Computed values

G0W0@ωB97X-D3(BJ)//ωB97X-D3(BJ) run on gaseous RhCl2(NH2), name: amidodichlororhodium (remark: not checked against measurements; a ground state's spin is unsure) finished: ionisation energy of occupied level 7, counted from the highest, degenerate levels grouped = 12.0 eV, ionisation energy of occupied level 8, counted from the highest, degenerate levels grouped = 12.4 eV, ionisation energy of occupied level 9, counted from the highest, degenerate levels grouped = 13.7 eV, ionisation energy of occupied level 10, counted from the highest, degenerate levels grouped = 14.2 eV, ionisation energy of occupied level 11, counted from the highest, degenerate levels grouped = 16.4 eV, ionisation energy of occupied level 12, counted from the highest, degenerate levels grouped = 18.7 eV
G0W0@ωB97X-D3(BJ)//ωB97X-D3(BJ) run on gaseous GeClI2, name: chlorodiiodogermyl radical (remark: not checked against measurements) finished: ionisation energy of occupied level 7, counted from the highest, degenerate levels grouped = 11.6 eV, ionisation energy of occupied level 8, counted from the highest, degenerate levels grouped = 12.3 eV, ionisation energy of occupied level 9, counted from the highest, degenerate levels grouped = 12.7 eV, ionisation energy of occupied level 10, counted from the highest, degenerate levels grouped = 13.0 eV, ionisation energy of occupied level 11, counted from the highest, degenerate levels grouped = 13.0 eV, ionisation energy of occupied level 12, counted from the highest, degenerate levels grouped = 13.4 eV
G0W0@ωB97X-D3(BJ)//ωB97X-D3(BJ) run on gaseous YCl3(C2H4), name: trichloro(ethylene)yttrium (remark: not checked against measurements) finished: ionisation energy of occupied level 7, counted from the highest, degenerate levels grouped = 16.7 eV, ionisation energy of occupied level 8, counted from the highest, degenerate levels grouped = 18.2 eV, ionisation energy of occupied level 9, counted from the highest, degenerate levels grouped = 21.4 eV, ionisation energy of occupied level 10, counted from the highest, degenerate levels grouped = 23.8 eV, ionisation energy of occupied level 11, counted from the highest, degenerate levels grouped = 26.5 eV, ionisation energy of occupied level 12, counted from the highest, degenerate levels grouped = 33.5 eV
G0W0@ωB97X-D3(BJ)//ωB97X-D3(BJ) run on gaseous GeH3(NiPr2), name: (diisopropylamino)germane finished: ionisation energy of occupied level 7, counted from the highest, degenerate levels grouped = 13.2 eV, ionisation energy of occupied level 8, counted from the highest, degenerate levels grouped = 13.7 eV, ionisation energy of occupied level 9, counted from the highest, degenerate levels grouped = 14.1 eV, ionisation energy of occupied level 10, counted from the highest, degenerate levels grouped = 14.7 eV, ionisation energy of occupied level 11, counted from the highest, degenerate levels grouped = 14.9 eV, ionisation energy of occupied level 12, counted from the highest, degenerate levels grouped = 15.5 eV
G0W0@ωB97X-D3(BJ)//ωB97X-D3(BJ) run on gaseous Ta(NtBu)F, name: (tert-butylimido)fluorotantalum (remark: not checked against measurements; spin-contaminated) finished: ionisation energy of occupied level 7, counted from the highest, degenerate levels grouped = 14.9 eV, ionisation energy of occupied level 8, counted from the highest, degenerate levels grouped = 15.0 eV, ionisation energy of occupied level 9, counted from the highest, degenerate levels grouped = 15.3 eV, ionisation energy of occupied level 10, counted from the highest, degenerate levels grouped = 15.3 eV, ionisation energy of occupied level 11, counted from the highest, degenerate levels grouped = 15.6 eV, ionisation energy of occupied level 12, counted from the highest, degenerate levels grouped = 15.9 eV
G0W0@ωB97X-D3(BJ)//ωB97X-D3(BJ) run on gaseous ZrCl3(NHtBu), name: (tert-butylamido)trichlorozirconium (remark: not checked against measurements) finished: ionisation energy of occupied level 7, counted from the highest, degenerate levels grouped = 12.7 eV, ionisation energy of occupied level 8, counted from the highest, degenerate levels grouped = 12.9 eV, ionisation energy of occupied level 9, counted from the highest, degenerate levels grouped = 13.1 eV, ionisation energy of occupied level 10, counted from the highest, degenerate levels grouped = 13.8 eV, ionisation energy of occupied level 11, counted from the highest, degenerate levels grouped = 14.4 eV, ionisation energy of occupied level 12, counted from the highest, degenerate levels grouped = 14.7 eV
G0W0@ωB97X-D3(BJ)//ωB97X-D3(BJ) run on gaseous MoCp2(OMe)2, name: bis(cyclopentadienyl)dimethoxomolybdenum (remark: not checked against measurements) finished: ionisation energy of occupied level 7, counted from the highest, degenerate levels grouped = 10.3 eV, ionisation energy of occupied level 8, counted from the highest, degenerate levels grouped = 12.6 eV, ionisation energy of occupied level 9, counted from the highest, degenerate levels grouped = 12.7 eV, ionisation energy of occupied level 10, counted from the highest, degenerate levels grouped = 13.2 eV, ionisation energy of occupied level 11, counted from the highest, degenerate levels grouped = 13.3 eV, ionisation energy of occupied level 12, counted from the highest, degenerate levels grouped = 13.6 eV
G0W0@ωB97X-D3(BJ)//ωB97X-D3(BJ) run on gaseous Co(OH), name: hydroxocobalt (remark: not checked against measurements; spin-contaminated) finished: ionisation energy of occupied level 7, counted from the highest, degenerate levels grouped = 10.7 eV, ionisation energy of occupied level 8, counted from the highest, degenerate levels grouped = 11.0 eV, ionisation energy of occupied level 9, counted from the highest, degenerate levels grouped = 11.3 eV, ionisation energy of occupied level 10, counted from the highest, degenerate levels grouped = 11.5 eV, ionisation energy of occupied level 11, counted from the highest, degenerate levels grouped = 12.3 eV, ionisation energy of occupied level 12, counted from the highest, degenerate levels grouped = 12.4 eV
G0W0@ωB97X-D3(BJ)//ωB97X-D3(BJ) run on gaseous WO2(NH2), name: amidodioxotungsten (remark: not checked against measurements) finished: ionisation energy of occupied level 7, counted from the highest, degenerate levels grouped = 13.5 eV, ionisation energy of occupied level 8, counted from the highest, degenerate levels grouped = 13.9 eV, ionisation energy of occupied level 9, counted from the highest, degenerate levels grouped = 15.8 eV, ionisation energy of occupied level 10, counted from the highest, degenerate levels grouped = 18.0 eV, ionisation energy of occupied level 11, counted from the highest, degenerate levels grouped = 27.5 eV, ionisation energy of occupied level 12, counted from the highest, degenerate levels grouped = 27.6 eV
G0W0@ωB97X-D3(BJ)//ωB97X-D3(BJ) run on gaseous LaBr3, name: lanthanum tribromide (remark: not checked against measurements) finished: ionisation energy of occupied level 7, counted from the highest, degenerate levels grouped = 27.5 eV, ionisation energy of occupied level 8, counted from the highest, degenerate levels grouped = 27.5 eV
G0W0@ωB97X-D3(BJ)//ωB97X-D3(BJ) run on gaseous InMe2(NH3), name: amminedimethylindium (remark: not checked against measurements) finished: ionisation energy of occupied level 7, counted from the highest, degenerate levels grouped = 13.3 eV, ionisation energy of occupied level 8, counted from the highest, degenerate levels grouped = 13.6 eV, ionisation energy of occupied level 9, counted from the highest, degenerate levels grouped = 17.9 eV, ionisation energy of occupied level 10, counted from the highest, degenerate levels grouped = 20.9 eV, ionisation energy of occupied level 11, counted from the highest, degenerate levels grouped = 22.9 eV, ionisation energy of occupied level 12, counted from the highest, degenerate levels grouped = 23.0 eV
G0W0@ωB97X-D3(BJ)//ωB97X-D3(BJ) run on gaseous VMe2, name: dimethylvanadium (remark: not checked against measurements) finished: ionisation energy of occupied level 7, counted from the highest, degenerate levels grouped = 10.1 eV, ionisation energy of occupied level 8, counted from the highest, degenerate levels grouped = 13.3 eV, ionisation energy of occupied level 9, counted from the highest, degenerate levels grouped = 21.1 eV